Simulation summary

r²SCAN predicts that Li_i migration in V2N (divanadium nitride) (P-31m) (remark: not checked against measurements) has a migration barrier (in all three dimensions) of 0.98 eV and a solution energy at the highest saddle (against bulk Li) of 4.82 eV.